bixbyite-phase In2O3(111) after hydroxylation, with 3.4 OH/nm² in bridging positions, C atom (in C2H6InO3; bonded to 2 H, O and In) of the adsorbed product of the step O-InMe2* + O3 → O-InMe(CH2-OOOH)* (earlier: InMe3 binds at O-H and loses Me as CH4), coverage 0.56 × 10¹⁴ cm⁻² | r²SCAN+rVV10 (remark: the product may have lower forms) | bond length C-H 1.09 Å | bond length C-O 1.43 Å | bond length C-In 2.20 Å | height above the adsorbate-free surface's top heavy atom 2.0 Å
nickel disilicide (NiSi2) (Fm-3m, No. 225), vacancy-mediated Pd diffusion, Si-site species + V_Si pair, chemical-potential range cut off by elemental precipitation or spontaneous vacancies, stability against other compounds not imposed | optB86b-vdW on r²SCAN geometries (remark: the same calculation in r2SCAN missed its lab check; a lower, disordered structure isn't counted; may not be converged with the cell's size; diffusion in real samples may be far faster) | activation energy of diffusion with equilibrium vacancies (Ni-rich) 1.89 eV | activation energy of diffusion with equilibrium vacancies (Si-rich) 2.38 eV
zinc-blende InP (F-43m), Si on In's site, charge +1, Td symmetry | RPBE at r²SCAN's lattice (remark: further local modes may be missing) | mean distance from Si to 4 P neighbours (for the defect's Si, 64-site cell, one k-point) 2.310 Å
one sodium atom adsorbed on a 1T-phase PtS2 monolayer | rev-vdW-DF2 (remark: the same calculation in r2SCAN+rVV10 missed its lab check on barriers) | hopping diffusion barrier in the easiest direction 0.080 eV
pristine molybdenum (110) substrate, C atom (bonded to H and 2 C, and to 3 Mo of the surface) of intact adsorbed RuCp2, coverage 0.89 × 10¹⁴ cm⁻² | RPBE ΔSCF on r²SCAN+rVV10 geometries (remark: its lab check passed, but had no case like this; partly dissociated, with a bond stretched by over 18%) | core-level C 1s binding energy (from the Fermi level, calibrated to one measured line) 284.43 eV
SiH3 adsorbate on the Co/Si-terminated CoSi(100) slab with a pre-existing Si adlayer of 13.7 atoms nm⁻², surface cell area 1.17 nm² | RPBE//rev-vdW-DF2 (remark: the same calculation in rev-vdW-DF2 missed its lab check on clean surfaces) | formation energy (against SiH4(g) and H2(g)) -0.59 eV | change in adsorption energy from the clean surface (positive if weaker) 0.06 eV
HfO2 (Pca21), C on O's site next to Zr on Hf's site, charge +1, spin 1/2, on the O site with 4 Hf at a mean 2.18 Å, about C1 symmetry, nucleus: C with 1 O at 1.43 Å, 3 Hf at 2.22 to 2.52 Å and 1 Zr at 2.25 Å, part of the defect and with the most spin | DD-PBE0 on HSE06 geometries (remark: the electron may be partly the host's own) | isotropic ¹³C hyperfine coupling a 52.4 MHz | axial ¹³C hyperfine coupling b (A∥ = a + 2b) 62.5 MHz | net spin on the atom (in its Voronoi cell) 0.640 electrons
extra scandium atom in organosilicate glass (SiCOH) with one methyl group per three Si, net charge 0, mean of per-cell minimum-energy sites | r²SCAN+rVV10 on r²SCAN geometries (remark: not checked against measurements; the glass is a bond-switching model) | solution energy (against bulk Sc) 0.92 eV | solution energy (against a free Sc atom) -3.28 eV
polar orthorhombic (Pca21) Hf0.5Zr0.5O2 with Sc on 12.5% of the cation sites and compensating vacancies on 3.12% of the O sites, (001) film at -2% biaxial strain, one quasi-random Hf14Zr14Sc4O62 cell, uniform polarization reversal through the tetragonal structure | r²SCAN+rVV10 (remark: this method missed its lab check; the polar phase is strongly distorted; real films switch at far lower fields) | intrinsic coercive field from the path's steepest slope (forward) 7.0 MV/cm | intrinsic coercive field from the path's steepest slope (backward) 5.1 MV/cm
thermal Ni ALD on Ni(111) with CpNiNO dosed first, NH3 second and H2 third, doses: 10 Pa for 2 s then 100 Pa for 10 s then 100 Pa for 10 s, with 5 s purges | a mean-field microkinetic model on RPBE//rev-vdW-DF2 (worse than guessing on published processes) (remark: this model missed its lab check; the model has no sink for the precursor's carbon, so any that stays limits growth; no growth of Ni; that may be false, as this functional puts deposition too far uphill) | net Ni growth per cycle (100 °C) 0.0056 atoms/nm²
aqueous cleavage of the Si-O bond of SiF-O at a corner of the cube Si8O12, whose other corners bear H (a cluster model of SiO2) by water (helped by H3PO4), 3 additional explicit water molecules, 1 M etchant, associative mechanism | ωB97M-V/SMD//B3LYP-D4 (remark: this method missed its lab check) | electronic energy of the reactant complex relative to the separated reactants -35.2 kJ/mol | electronic energy of the first transition state relative to the separated reactants (Si-O forms and H transfer) 11.0 kJ/mol | electronic energy of the intermediate relative to the separated reactants (adduct) -4.7 kJ/mol | electronic energy of the second transition state relative to the separated reactants (Si-O breaks and 2 H transfers) 15.6 kJ/mol | electronic energy of the product complex relative to the separated reactants -34.2 kJ/mol
the reaction SiH2I2* → SiHI2* + H* on Si-terminated C54-TiSi2(111) precovered with 10.3 Cl per nm², 1.36 nm² cell | harmonic transition-state theory on optB88-vdW//rev-vdW-DF2 (remark: the same calculation in rev-vdW-DF2 missed its lab check on clean surfaces' barriers; the layer has a lower arrangement that the search missed; the surface itself rearranges; counts from the reactant's rearranged layer; may include a further rebuilding of the surface; the barrier may be too low, as DFT didn't follow the whole path) | log10 of the reaction probability per collision from the gas (300 °C, if the layer doesn't block it) -12.7
the reaction CN* → C* + N* on Co/Si-terminated CoSi2(110) | harmonic transition-state theory on rev-vdW-DF2 (remark: this method missed its lab check on barriers) | log10 of the forward rate constant in s⁻¹ (200 °C) -1.3 | log10 of the forward rate constant in s⁻¹ (300 °C) 1.1 | log10 of the forward rate constant in s⁻¹ (400 °C) 2.8 | log10 of the backward rate constant in s⁻¹ (300 °C, per site at unit coverages) 4.2
Si(100)-(2×1), with one OH and one H on each dimer, and every OH on the same side of the row, surface O atom (bonded to Si, and to Ga of the adsorbate; level with the adsorbate-free surface's top heavy atom) beside the adsorbed product of the step O-H* + GaMe3 → O-GaMe2* + CH4, coverage 0.85 per nm² | HSE06 ΔSCF on r²SCAN+rVV10 geometries (remark: its lab check passed, but had no case like this; the surface is metastable, as it has a lower form; the product may have lower forms) | core-level O 1s binding energy (from the vacuum level of the adsorbate-free surface, calibrated to one measured line) 534.56 eV
β-Si3N4(0001) with surface group densities of 6.0 nm⁻² for OH and 6.0 nm⁻² for NH, etch step (*N)2(*NH)Si(OH) + HF(g) + NH3(g) → (*N)2(*NH)SiF + H2O(g) + NH3(g) (HF replacing OH, with NH3 as the proton's relay), 1.50 nm² surface cell | RPBE//r²SCAN+rVV10 (remark: r2SCAN+rVV10 missed its lab check on barriers; a higher saddle may lie on the way; a lower path may exist; the saddle covers only a later part of the step; the saddle covers only part of the step; the surface is metastable, as it has a lower form) | reverse barrier (from the adsorbed products) 1.60 eV
gaseous MoCl3Br, name: bromotrichloromolybdenum | binary-encounter-Bethe (BEB) theory on G0W0 levels//ωB97X-D3(BJ) (remark: not checked against measurements) | total electron-impact ionization cross section at 70 eV 19.1 Å² | total electron-impact ionization cross section at 100 eV 18.3 Å² | total electron-impact ionization cross section at 200 eV 14.1 Å² | total electron-impact ionization cross section at 500 eV 8.08 Å² | total electron-impact ionization cross section at 1000 eV 4.85 Å²